Calculated properties

r²SCAN run on Sn3Se4 (space group Pbam) finished: net magnetic moment = 0.00 μB/atom
r²SCAN run on monoclinic La6Ir3Ga (space group P2_1/m) finished: net magnetic moment = 0.00 μB/atom
r²SCAN run on orthorhombic CaCuPb3 (space group Cmmm) finished: net magnetic moment = 0.00 μB/atom
r2SCAN+rVV10 run on Pb3Si (space group P-4m2) finished: net magnetic moment = 0.00 μB/atom
r²SCAN run on monoclinic potassium ditungstate (space group P2_1/c) finished: net magnetic moment = 0.00 μB/atom
r²SCAN run on orthorhombic Y3CuSi2 (space group Pnma) finished: net magnetic moment = 0.00 μB/atom
r2SCAN+rVV10 run on Mg2ZnTe3 (space group Cc) finished: net magnetic moment = 0.00 μB/atom
r2SCAN+rVV10 run on Gd3SnO (space group Pm-3m) finished: net magnetic moment = 0.00 μB/atom
r²SCAN run on monoclinic SrAu11Tl (space group C2/m) finished: net magnetic moment = 0.00 μB/atom
r2SCAN+rVV10 run on orthorhombic Sc2BiTe (space group Pbcm) finished: net magnetic moment = 0.00 μB/atom
r2SCAN-L run on PdCu6 (space group R-3m) finished: net magnetic moment = 0.00 μB/atom
r2SCAN+rVV10 run on orthorhombic ZnGeAsP (space group I2_12_12_1) finished: net magnetic moment = 0.00 μB/atom
r²SCAN run on monoclinic NaNb2O4(AsO4) (space group P2_1/c) finished: net magnetic moment = 0.00 μB/atom
r²SCAN run on Y4N3 (space group R-3m) (remark: the magnetic order is undecided) finished: net magnetic moment = 0.03 μB/atom
r2SCAN+rVV10 run on monoclinic PtRu11O48 (space group C2) (remark: the magnetic order is undecided) finished: net magnetic moment = 0.03 μB/atom
HSE run on trigonal Mg2In2Se4S (space group P-3m1) finished: net magnetic moment = 0.00 μB/atom
r²SCAN run on ErPtP (space group P-6m2) (remark: 4f moments left out) finished: net magnetic moment = 0.00 μB/atom
r²SCAN run on monoclinic Be15CrO16 (space group Cm) (remark: the magnetic order is undecided) finished: net magnetic moment = 0.12 μB/atom
r²SCAN run on hexagonal PtTl (space group P6_3/mmc) finished: net magnetic moment = 0.00 μB/atom
r²SCAN run on cubic platinum digermanide (space group Fm-3m) finished: net magnetic moment = 0.00 μB/atom
r²SCAN run on NaCl-type tin selenide finished: net magnetic moment = 0.00 μB/atom
r2SCAN+U run on monoclinic Na2MnCr2O6 (space group C2/m) (remark: the magnetic order is undecided) finished: net magnetic moment = 0.27 μB/atom
GGA-PBEsol run on Sc2Au (space group Pnma) finished: net magnetic moment = 0.00 μB/atom
vdW-DF3-opt2 run on distorted 1T-niobium ditelluride finished: net magnetic moment = 0.00 μB/atom
r2SCAN+rVV10 run on MnAsSe4 (space group C2/m) (remark: the magnetic order is undecided) finished: net magnetic moment = 0.40 μB/atom
r2SCAN0 run on rhombohedral Ca8NiPt7F48 (space group R-3) finished: net magnetic moment = 0.00 μB/atom
r2SCAN+rVV10 run on orthorhombic Sc7Ga2Te2 (space group Imm2) finished: net magnetic moment = 0.00 μB/atom
r²SCAN run on orthorhombic La2Sn5 (space group Cmmm) finished: net magnetic moment = 0.00 μB/atom
r²SCAN run on orthorhombic SrRu2B2 (space group Fddd) finished: net magnetic moment = 0.00 μB/atom
r2SCAN+rVV10 run on tetragonal SiS2 (space group I-42d) finished: net magnetic moment = 0.00 μB/atom
r2SCAN+rVV10 run on pyrochlore Ho2V2O7 (remark: 4f moments left out) finished: net magnetic moment = 0.18 μB/atom
r2SCAN+rVV10 run on orthorhombic sodium tetrachloroindate (space group Pbcn) finished: net magnetic moment = 0.00 μB/atom